We ran r²SCAN on r²SCAN+rVV10 geometries on reacted SiH4 (split into SiH2 (on Ru) and 2 × H (on Ru)) on (2×2)-O_hcp/Ru(0001) at θ_O = 0.25 (coverage = 0.99/nm2) (remark: other products may be lower) and found that its work function Φ of the adsorbate/substrate system is 4.96 eV.